Simulation summary

## RuEu2LiO6 in P21/c, #14, ruthenium-99 Mössbauer spectra
r²SCAN results
isomer shift at Ru nuclei with respect to a metallic Ru absorber: 0.11 mm/s
e²qQ for Ru: -0.17 mm/s
V_zz(Ru): -2.20 ×10²¹ V/m²
EFG asymmetry parameter η at the Ru site: 0.86

## RuZr3Sc3Te2 in P-62m, #189
r²SCAN results
position of the reflectivity dip: 480 nm
reflectivity at the dip: 45 %

## Sc5AsS5 in C2/m, #12
r²SCAN results
stiffness matrix element C44: 45.2 GPa
stiffness matrix element C55: 69.7 GPa
stiffness matrix element C66: 46.4 GPa
stiffness matrix element C15: -14.1 GPa
stiffness matrix element C25: 1.6 GPa
stiffness matrix element C35: 19.0 GPa

## PuNaK2Br6 in P21/c, #14
r²SCAN+rVV10 results
Pu atomic magnetic moment μ(Pu): 4.79 μ_B

## AlNi4Y2Ge3 in P-4m2, #115
r²SCAN results
Ge 4s PDOS per atom integrated over occupied states: 1.4
occupied Ge 4s band center relative to the Fermi level: -9.29 eV
Ge 4p PDOS per atom integrated over occupied states: 3.1
occupied Ge 4p band center relative to the Fermi level: -3.49 eV

## ZnAu3Ba2Sb4 in P-4m2, #115
r²SCAN+rVV10 results
avg. Bader charge (Ba): 1.34 e
avg. Bader charge (Au): -0.78 e
avg. Bader charge (Zn): 0.18 e
avg. Bader charge (Sb): -0.13 e

## KAcTiS4 in P21/m
r²SCAN+rVV10 results
V_zz(K): 0.43 ×10²¹ V/m²
EFG asymmetry parameter η at the K site: 0.01
K quadrupolar coupling constant C_Q (absolute value): 0.624 MHz
frequency of the uppermost K NQR line: 0.312 MHz
V_zz(Ac): 18.4 ×10²¹ V/m²
EFG asymmetry parameter η at the Ac site: 0.58

## K6I5Br in C2/m, #12
r²SCAN+rVV10 results
avg. Bader charge (K): 0.83 e
avg. Bader charge (I): -0.82 e
avg. Bader charge (Br): -0.85 e

## Rh3InLi4O8 in R-3m, #166
r²SCAN + spin-orbit coupling results
r²SCAN energy gap with spin-orbit interaction: 1.78 eV

## Na2Si3O7 in C2/c, #15
r²SCAN results
electron effective mass: 0.46 m₀

## AlIn2Pt3Zr3 in Amm2, #38
r²SCAN results
distance between the nearest platinum and aluminum atoms: 2.52 Å
distance between the nearest platinum and indium atoms: 2.75 Å
distance between the nearest zirconium and platinum atoms: 2.78 Å

## PtCa3Si3 in C2/m, #12
r²SCAN results
intraband plasma frequency: 2.96 eV
rms Fermi velocity ⟨v_F²⟩^(1/2): 5.02 ×10⁵ m/s
ρ_0λ product: 29.5 ×10⁻¹⁶ Ω m²
min. plasma freq.: 2.01 eV
maximum plasma frequency: 4.08 eV
ρλ product along the best axis: 16.8 ×10⁻¹⁶ Ω m²